When ZnPdTeO6 (space group P-31c) is calculated with DFT (r2SCAN), the elastic constant (C11) is 316 GPa, the elastic constant (C12) is 133 GPa, the elastic constant (C13) is 87.0 GPa, the elastic constant (C33) is 169 GPa, the elastic constant (C44) is 45.7 GPa and the elastic constant (C15) is -20.0 GPa. We ran DFT (r2SCAN) on VZrB4 (space group P6/mmm) and found that its elastic constant (C11) is 613 GPa, its elastic constant (C12) is 86.2 GPa, its elastic constant (C13) is 132 GPa, its elastic constant (C33) is 458 GPa and its elastic constant (C44) is 249 GPa. We ran DFT (r2SCAN) on Sr2Au2Al3 (space group C2/m) and found that its elastic constant (C44) is 42.8 GPa, its elastic constant (C55) is 28.6 GPa, its elastic constant (C66) is 28.5 GPa, its elastic constant (C15) is -2.8 GPa, its elastic constant (C25) is 1.7 GPa and its elastic constant (C35) is 12.2 GPa. We ran DFT (r2SCAN) on ZnGa2Se2S2 (space group P1) and found that its elastic constant (C24) is -6.2 GPa, its elastic constant (C25) is 0.6 GPa, its elastic constant (C26) is 0.8 GPa, its elastic constant (C34) is -6.1 GPa, its elastic constant (C35) is -0.5 GPa and its elastic constant (C36) is -0.1 GPa. We ran r²SCAN+U on La4FeGa3O12 (space group P-1) and found that its elastic constant (C24) is -6.8 GPa, its elastic constant (C25) is 1.2 GPa, its elastic constant (C26) is -1.3 GPa, its elastic constant (C34) is -3.4 GPa, its elastic constant (C35) is -2.1 GPa and its elastic constant (C36) is -0.1 GPa. We ran DFT (r2SCAN) on Sc2V2C3 (space group C2/m) and found that its elastic constant (C46) is 1.6 GPa. When NiBa2Si3 (space group Fmmm) is calculated with DFT (r2SCAN), the elastic constant (C11) is 125 GPa, the elastic constant (C12) is 29.6 GPa, the elastic constant (C13) is 40.8 GPa, the elastic constant (C22) is 108 GPa, the elastic constant (C23) is 26.5 GPa and the elastic constant (C33) is 127 GPa. We ran r²SCAN+rVV10 on HfTeSe (space group P3m1) and found that its elastic constant (C11) is 101 GPa, its elastic constant (C12) is 20.5 GPa, its elastic constant (C13) is 8.8 GPa, its elastic constant (C33) is 36.5 GPa, its elastic constant (C44) is 11.5 GPa and its elastic constant (C14) is -3.4 GPa. When NiCo2Fe6Y3 (space group R-3m) is calculated with DFT (r2SCAN), the elastic constant (C11) is 181 GPa, the elastic constant (C12) is 69.8 GPa, the elastic constant (C13) is 75.8 GPa, the elastic constant (C33) is 215 GPa, the elastic constant (C44) is 55.1 GPa and the elastic constant (C14) is 9.2 GPa. When Al11IrSr (space group C2/m) is calculated with DFT (r2SCAN), the elastic constant (C44) is 44.3 GPa, the elastic constant (C55) is 48.9 GPa, the elastic constant (C66) is 59.3 GPa, the elastic constant (C15) is -0.8 GPa, the elastic constant (C25) is -11.5 GPa and the elastic constant (C35) is 1.4 GPa. When AgPd6Mo (space group P4/mmm) is calculated with DFT (r2SCAN), the elastic constant (C11) is 246 GPa, the elastic constant (C12) is 164 GPa, the elastic constant (C13) is 152 GPa, the elastic constant (C33) is 237 GPa, the elastic constant (C44) is 93.0 GPa and the elastic constant (C66) is 99.5 GPa. When NiY2S (space group Cmcm) is calculated with DFT (r2SCAN), the elastic constant (C44) is 47.4 GPa, the elastic constant (C55) is 71.4 GPa and the elastic constant (C66) is 39.3 GPa. When Ta4GeC2As (space group P-6m2) is calculated with DFT (r2SCAN), the elastic constant (C11) is 360 GPa, the elastic constant (C12) is 143 GPa, the elastic constant (C13) is 172 GPa, the elastic constant (C33) is 389 GPa and the elastic constant (C44) is 196 GPa. We ran r²SCAN+rVV10 on TaFe2S3 (space group P21/m) and found that its elastic constant (C44) is 52.9 GPa, its elastic constant (C55) is 30.0 GPa, its elastic constant (C66) is 24.6 GPa, its elastic constant (C15) is 13.2 GPa, its elastic constant (C25) is 17.6 GPa and its elastic constant (C35) is 37.4 GPa. We ran DFT (r2SCAN) on CuZnSe2O6 (space group P21/c) and found that its elastic constant (C46) is 2.2 GPa. We ran DFT (r2SCAN) on Zr2Ge (space group P-62m) and found that its elastic constant (C11) is 226 GPa, its elastic constant (C12) is 77.0 GPa, its elastic constant (C13) is 90.6 GPa, its elastic constant (C33) is 181 GPa and its elastic constant (C44) is 85.1 GPa. When uranyl divanadate (U2V2O11) (space group P21/c) is calculated with DFT (r2SCAN), the elastic constant (C11) is 25.1 GPa, the elastic constant (C12) is 30.4 GPa, the elastic constant (C13) is 37.8 GPa, the elastic constant (C22) is 175 GPa, the elastic constant (C23) is 58.2 GPa and the elastic constant (C33) is 114 GPa. When AlLaTe2 (space group Pm) is calculated with r²SCAN+rVV10, the elastic constant (C44) is 36.2 GPa, the elastic constant (C55) is 35.6 GPa, the elastic constant (C66) is 50.3 GPa, the elastic constant (C15) is -3.4 GPa, the elastic constant (C25) is -2.0 GPa and the elastic constant (C35) is -5.7 GPa. We ran r²SCAN+rVV10 on IrLa3S2 (space group Immm) and found that its elastic constant (C11) is 132 GPa, its elastic constant (C12) is 47.6 GPa, its elastic constant (C13) is 65.2 GPa, its elastic constant (C22) is 116 GPa, its elastic constant (C23) is 56.4 GPa and its elastic constant (C33) is 120 GPa. We ran r²SCAN+rVV10 on Na2Ca3Cl8 (space group C2/m) and found that its elastic constant (C46) is 1.8 GPa. We ran DFT (r2SCAN) on CuRh2Mg8 (space group C2/m) and found that its elastic constant (C44) is 38.6 GPa, its elastic constant (C55) is 10.5 GPa, its elastic constant (C66) is 48.6 GPa, its elastic constant (C15) is -19.3 GPa, its elastic constant (C25) is 4.3 GPa and its elastic constant (C35) is 5.5 GPa. We ran r²SCAN+rVV10 on Sr2PdSb2 (space group C2/m) and found that its elastic constant (C11) is 86.8 GPa, its elastic constant (C12) is 34.3 GPa, its elastic constant (C13) is 27.9 GPa, its elastic constant (C22) is 92.5 GPa, its elastic constant (C23) is 38.1 GPa and its elastic constant (C33) is 83.0 GPa. We ran DFT (r2SCAN) on Ta2Y3N6 (space group I4/mmm) and found that its elastic constant (C11) is 316 GPa, its elastic constant (C12) is 168 GPa, its elastic constant (C13) is 103 GPa, its elastic constant (C33) is 326 GPa, its elastic constant (C44) is 68.5 GPa and its elastic constant (C66) is 139 GPa. We ran DFT (r2SCAN) on Zr5Hf2Sc2 (space group C2/m) and found that its elastic constant (C46) is -12.8 GPa.